A neutral Ti-site vacancy (site 2 of 3) in HfTi6N7 in P-1 (28-atom cell) was studied in r2SCAN meta-GGA, where its electronic DOS in a window of about ±0.4 eV centered on the Fermi energy equals 0.336 states/eV per atom.
Within DFT (PBE), Y substituting for Zr in HfZrC2 in R-3m (under +1% of biaxial strain in the (0001) plane ({111} on the underlying cubic axes), 1 in 8) is found to have an electronic DOS in a window of about ±0.4 eV centered on the Fermi energy of 0.172 states/eV per atom.